First-principles data

crystal  case  theory  remark  result
low-density amorphous InGaZnO4 (5.53 g/cm³)  O atom (bonded to 2 Ga and 1 Zn at 1.82 to 2.03 Å) (the higher in coupling of 2 such), defect-free, quenched sample 8  LAK on r2SCAN geometries  such values missed their lab check; a learned potential made the glass  oxygen-17 quadrupolar coupling C_Q 4.84 MHz
amorphous In-Ga-Zn oxide (In:Ga:Zn = 4:2:3)  O atom (bonded to 2 Ga and 1 Zn; 3.68 Å from the defect) at an O vacancy holding two H (charge 0; as two H on metals; the missing O was bonded to 4 In; nearest metals In at 2.1 Å, In at 2.2 Å, In at 2.6 Å, In at 2.6 Å and In at 3.3 Å)  r²SCAN  such values missed their lab check; a learned potential made the glass  oxygen-17 quadrupolar coupling C_Q 5.83 MHz; EFG asymmetry parameter η 0.10
amorphous 5:1:3 indium-gallium-zinc oxide  O atom (bonded to 1 In and 3 Zn; 3.68 Å from the defect) at an O vacancy (charge +2; the missing O was bonded to 1 Ga and 2 Zn; nearest metals Zn at 2.4 Å, Ga at 2.5 Å, Zn at 2.7 Å, Zn at 3.0 Å and Zn at 3.4 Å)  LAK on r2SCAN geometries  such values missed their lab check; a learned potential made the glass; includes a lasting rearrangement of the glass  oxygen-17 quadrupolar coupling C_Q 3.83 MHz
amorphous In-Ga-Zn oxide (In:Ga:Zn = 1:1:2)  O atom (bonded to 1 In, 1 Ga and 2 Zn; 3.00 Å from the defect) at an O vacancy (charge +2; the missing O was bonded to 1 In, 1 Ga and 2 Zn; nearest metals Zn at 2.4 Å, In at 2.5 Å, Zn at 2.7 Å, Zn at 2.9 Å and Ga at 3.0 Å)  LAK on r2SCAN geometries  such values missed their lab check; a learned potential made the glass; includes a lasting rearrangement of the glass  oxygen-17 quadrupolar coupling C_Q 2.70 MHz
In-Zn-O in the amorphous phase (In:Zn at. ratio 5:1)  O atom (bonded to 1 In and 2 Zn; 3.73 Å from the defect) at an O vacancy (charge +2; the missing O was bonded to 1 In and 2 Zn; nearest metals In at 2.4 Å, Zn at 2.4 Å, Zn at 2.7 Å, In at 3.6 Å and In at 3.7 Å)  LAK on r2SCAN geometries  such values missed their lab check; a learned potential made the glass  oxygen-17 quadrupolar coupling C_Q 4.54 MHz
amorphous 1:3:6 indium-gallium-zinc oxide  O atom (bonded to 1 Ga and 2 Zn; 2.99 Å from the defect) at an O vacancy (charge +2; the missing O was bonded to 1 In and 2 Zn; nearest metals In at 2.3 Å, Zn at 2.6 Å, Zn at 2.9 Å, Zn at 2.9 Å and Zn at 3.1 Å)  r²SCAN  such values missed their lab check; a learned potential made the glass  oxygen-17 quadrupolar coupling C_Q 5.56 MHz; EFG asymmetry parameter η 0.31
Ga-Zn-O in the amorphous phase (Ga:Zn at. ratio 1:1)  O atom (bonded to 1 Ga and 2 Zn; 3.45 Å from the defect) at an O vacancy (charge +2; the missing O was bonded to 1 Ga and 3 Zn; nearest metals Ga at 2.5 Å, Zn at 2.6 Å, Zn at 2.7 Å, Zn at 2.8 Å and Ga at 3.6 Å)  LAK on r2SCAN geometries  such values missed their lab check; a learned potential made the glass; includes a lasting rearrangement of the glass; the sign means little, as η is near 1  oxygen-17 quadrupolar coupling C_Q -3.58 MHz
amorphous 5:1:6 indium-gallium-zinc oxide  O atom (bonded to 2 In and 1 Ga at 1.90 to 2.16 Å), defect-free, quenched sample 4  r²SCAN  such values missed their lab check; a learned potential made the glass  oxygen-17 quadrupolar coupling C_Q 3.98 MHz; EFG asymmetry parameter η 0.69
amorphous 1:2:1 indium-gallium-zinc oxide  O atom (bonded to 2 In and 1 Ga; 3.89 Å from the defect) at interstitial H (charge -1; as a hydroxyl; nearest metals Zn at 2.3 Å, Zn at 2.4 Å, Ga at 2.5 Å, In at 2.7 Å and In at 3.0 Å)  LAK on r2SCAN geometries  such values missed their lab check; a learned potential made the glass; metals trap two of the electrons, and in HSE06 such forms are almost never as stable as charge +1  oxygen-17 quadrupolar coupling C_Q 3.70 MHz
In-Ga-O in the amorphous phase (In:Ga at. ratio 3:1)  O atom (bonded to 4 In; 3.21 Å from the defect) at interstitial H (charge +1; as a hydroxyl; nearest metals In at 2.8 Å, Ga at 2.9 Å, In at 2.9 Å, In at 3.1 Å and In at 3.1 Å)  HSE06 on r2SCAN geometries  such values missed their lab check; a learned potential made the glass; includes a lasting rearrangement of the glass  oxygen-17 quadrupolar coupling C_Q -2.37 MHz
amorphous 4:1:1 indium-gallium-zinc oxide  O atom (bonded to 2 In, 1 Ga and 1 Zn; 3.87 Å from the defect) at interstitial H (charge -1; as H on metal; nearest metals In at 1.7 Å, In at 2.1 Å, In at 3.1 Å, Ga at 3.2 Å and Ga at 3.4 Å)  HSE06 on r2SCAN geometries  such values missed their lab check; a learned potential made the glass; usually not the lowest form at this charge  oxygen-17 quadrupolar coupling C_Q 2.47 MHz
amorphous In-Ga-Zn oxide (In:Ga:Zn = 1:4:1)  O atom (bonded to 3 Ga at 1.80 to 1.93 Å), defect-free, quenched sample 2  LAK on r2SCAN geometries  such values missed their lab check; a learned potential made the glass  oxygen-17 quadrupolar coupling C_Q 3.92 MHz